We ran HSE on self-trapped holes (a peroxide at charge +2) in amorphous InGaZnO4 of low density (5.53 g/cm³) (on atoms within a few Å of an O site at the top of the valence band, originally bonded to Ga at 1.95 Å, Zn at 1.97 Å, Zn at 2.04 Å, Zn at 2.08 Å) (remark: a learned potential made the glass; not checked against measurements, and a related check on crystals missed; one site in one model) and found that its transition level (0/2+) below E<sub>c</sub> is 1.55 eV and its transition level (0/2+) above E<sub>v</sub> is 0.84 eV.